At the r2SCAN+U level, TlFe(SO<sub>4</sub>)<sub>2</sub> (R-3, no. 148) shows a nearest neighbours (S–O) of 1.46 Å, a nearest neighbours (Fe–O) of 2.01 Å and a nearest neighbours (Tl–O) of 2.97 Å.
According to r2SCAN+rVV10, Ba3CuPaS6 (Cc) has a nearest neighbours (Cu–S) of 2.26 Å, a nearest neighbours (Pa–S) of 2.57 Å and a nearest neighbours (Ba–S) of 3.11 Å.